Simulation summary

r2SCAN+U+rVV10 gives Rb6Mn2CrCl12 (I4/mmm) an absolute value of the nuclear quadrupole coupling constant of chromium of 18.3 MHz and a highest Cr NQR frequency of 9.16 MHz.

r2SCAN predicts that Zr2NbIn (P4/mmm) has an absolute value of the nuclear quadrupole coupling constant of niobium of 64.8 MHz, a highest Nb NQR frequency of 10.8 MHz, a Vzz at the In nucleus of -8.00 ×10²¹ V/m², an In quadrupolar asymmetry parameter ηQ of 0.00, an absolute value of the nuclear quadrupole coupling constant of indium of 149 MHz and a highest In NQR frequency of 24.9 MHz.

r2SCAN gives LiAg2ZnCl6 (P1) an absolute value of the nuclear quadrupole coupling constant of zinc of 11.6 MHz and a highest Zn NQR frequency of 3.40 MHz.

r2SCAN gives NiIr4CuGa2 (P4/mmm) an absolute value of the nuclear quadrupole coupling constant of copper of 3.03 MHz and a highest Cu NQR frequency of 1.52 MHz.

r2SCAN gives Hf3Zr3NiSn2 (P-62m) an absolute value of the nuclear quadrupole coupling constant of zirconium of 26.1 MHz, a highest Zr NQR frequency of 7.47 MHz, a Vzz at the Ni nucleus of 8.20 ×10²¹ V/m², a Ni quadrupolar asymmetry parameter ηQ of 0.00, an absolute value of the nuclear quadrupole coupling constant of nickel of 32.1 MHz and a highest Ni NQR frequency of 16.1 MHz.

r2SCAN gives LaRu2Ga2C (P4/mmm) an absolute value of the nuclear quadrupole coupling constant of ruthenium of 46.3 MHz, a highest Ru NQR frequency of 13.9 MHz, a Vzz at the Ga nucleus of -0.70 ×10²¹ V/m², a Ga quadrupolar asymmetry parameter ηQ of 0.00, an absolute value of the nuclear quadrupole coupling constant of gallium of 2.88 MHz and a highest Ga NQR frequency of 1.44 MHz.

r2SCAN predicts that ZrPdGa5 (P4/mmm) has an absolute value of the nuclear quadrupole coupling constant of palladium of 4.16 MHz and a highest Pd NQR frequency of 1.25 MHz.

r2SCAN gives TiNb2Ga4 (I4/mmm) an absolute value of the nuclear quadrupole coupling constant of niobium of 70.5 MHz, a highest Nb NQR frequency of 11.8 MHz, a Vzz at the Ga nucleus of -9.58 ×10²¹ V/m², a Ga quadrupolar asymmetry parameter ηQ of 0.09, an absolute value of the nuclear quadrupole coupling constant of gallium of 39.6 MHz and a highest Ga NQR frequency of 19.8 MHz.

r2SCAN predicts that Sc4PdCu2Zn (R-3m) has an absolute value of the nuclear quadrupole coupling constant of copper of 1.34 MHz, a highest Cu NQR frequency of 0.668 MHz, a Vzz at the Zn nucleus of -0.84 ×10²¹ V/m², a Zn quadrupolar asymmetry parameter ηQ of 0.00, an absolute value of the nuclear quadrupole coupling constant of zinc of 2.48 MHz and a highest Zn NQR frequency of 0.743 MHz.

r2SCAN predicts that SrPdPtSn2 (P4/nmm) has an absolute value of the nuclear quadrupole coupling constant of palladium of 33.1 MHz and a highest Pd NQR frequency of 9.94 MHz.

r2SCAN gives ScCo3B (Pm-3m) an absolute value of the nuclear quadrupole coupling constant of cobalt of 74.4 MHz, a highest Co NQR frequency of 15.9 MHz, a Vzz at the B nucleus of 0.05 ×10²¹ V/m², a B quadrupolar asymmetry parameter ηQ of 0.00, an absolute value of the nuclear quadrupole coupling constant of boron of 0.049 MHz and a highest B NQR frequency of 0.024 MHz.

r2SCAN predicts that Mg3NiGa3Ge2 (P-62m) has an absolute value of the nuclear quadrupole coupling constant of nickel of 14.6 MHz, a highest Ni NQR frequency of 7.29 MHz, a Vzz at the Ga nucleus of -5.24 ×10²¹ V/m², a Ga quadrupolar asymmetry parameter ηQ of 0.42, an absolute value of the nuclear quadrupole coupling constant of gallium of 21.6 MHz and a highest Ga NQR frequency of 11.1 MHz.

r2SCAN predicts that Ba2CaWO6 (I4/m) has an absolute value of the nuclear quadrupole coupling constant of calcium of 0.052 MHz, a highest Ca NQR frequency of 0.011 MHz, a Vzz at the W nucleus of 0.53 ×10²¹ V/m² and a W quadrupolar asymmetry parameter ηQ of 0.00.

r2SCAN gives Nb4ZnGa (P4/mcc) an absolute value of the nuclear quadrupole coupling constant of zinc of 6.13 MHz, a highest Zn NQR frequency of 1.84 MHz, a Vzz at the Ga nucleus of 6.49 ×10²¹ V/m², a Ga quadrupolar asymmetry parameter ηQ of 0.00, an absolute value of the nuclear quadrupole coupling constant of gallium of 26.8 MHz and a highest Ga NQR frequency of 13.4 MHz.

r2SCAN+U+rVV10 gives Ag3MoBr2Cl6 (C2/m) an absolute value of the nuclear quadrupole coupling constant of bromine of 255 MHz and a highest Br NQR frequency of 130 MHz.

r2SCAN gives Cu2As2O7 (C2/m) an absolute value of the nuclear quadrupole coupling constant of arsenic of 108 MHz and a highest As NQR frequency of 54.9 MHz.